We ran r2SCAN molecular dynamics on the recoil ejection of Ga from the surface of bare (10-10)-oriented GaN surface (kick along the outward normal to the Ga atom, which has 3 Ga-N bonds to the surface and lies 0.26 Å below the highest atom, 0.99 nm² cell at 0 K) (remark: not checked against measurements) and found that its estimated final outward KE of ejected Ga following a recoil of 10.3 eV is 0.17 eV, its estimated final outward KE of ejected Ga following a recoil of 10.87 eV is 0.73 eV and its estimated final outward KE of ejected Ga following a recoil of 12.8 eV is 2.66 eV.